Computed values

formula; symmetry; functional; elastic modulus c44 [GPa]; elastic modulus c55 [GPa]; elastic modulus c66 [GPa]; elastic modulus c15 [GPa]; elastic modulus c25 [GPa]; elastic modulus c35 [GPa]
TbKGeS₄; P2₁; r²SCAN+rVV10 and r²SCAN; 10.0; 15.1; 18.1; -9.7; 0.1; 0.6